First-principles data

ferroelectric o-phase (Pca21) Hf₀.₅Zr₀.₅O₂ (001) layer between two grounded O-terminated RuO₂ (100) contacts, 8 cation planes thick, ordered alloy, rutile RuO2 strained to fit the film, abrupt single-domain model, polarization counted from cubic fluorite, with 1/2 O added for each outermost cation at its top interface
functional: r²SCAN+rVV10
remark: not checked against measurements
energy difference between the polarities (polarized up minus down): -0.67 J/m²
voltage on the top electrode that makes both polarities equally stable (to first order): 0.79 V

a shorted capacitor of polar (Pca21) HfO2 (001) between Mo(110) electrodes, 8 cation planes thick, bcc Mo strained to fit the film, abrupt single-domain model, polarization counted from cubic fluorite, with 1/2 O added and 1/2 H added for each outermost cation at its top interface
functional: PBEsol with a finer k-mesh on r²SCAN+rVV10 geometries
remark: not checked against measurements
energy difference between the polarities (polarized up minus down): -0.06 J/m²